Computed values

BaSrZnTeO6 [Cm] by HSE06 (remark: doubtful: it includes the strain energy of another functional's geometry) => excess enthalpy over a mechanical mixture of C2/m Sr2ZnTeO6 and C2/m Ba2ZnTeO6 12.05 meV/atom